Within PET-MAD-S 1.6 (machine-learned potential), K2Be2AsP (11-20) [P-6m2, no. 187] (3.8-Å-thick slab) is found to have a surface energy of 0.53 J/m².